Experiment gives BaAg2GeS4 (I-42m) a density of 4.93 g/cm³ (tetragonal, calculated from X-ray cell). When BaAg2GeS4 (I-42m, no. 121) is calculated with r2SCAN+rVV10, the ρ is 4.95 g/cm³, the energy relative to competing phases is -31 meV atom⁻¹ and the atomisation energy per atom is 4.05 eV/atom.
We ran DFT-r2SCAN on Ni3Zn (Pm-3m, no. 221) and found that its ρ is 9.10 g/cm³, its energy relative to competing phases is 23 meV atom⁻¹, its atomisation energy per atom is 3.94 eV/atom and its DOS at EF is 0.62 per eV per atom.
We ran r2SCAN+rVV10 on Cd2TeS (Pna21) and found that its ρ is 5.42 g/cm³, its energy relative to competing phases is 16 meV atom⁻¹ and its atomisation energy per atom is 2.70 eV/atom.
When LaIn4 (Imma, no. 74) is calculated with DFT-r2SCAN, the ρ is 7.43 g/cm³, the energy relative to competing phases is 1 meV atom⁻¹, the atomisation energy per atom is 3.18 eV/atom and the DOS at EF is 0.42 per eV per atom.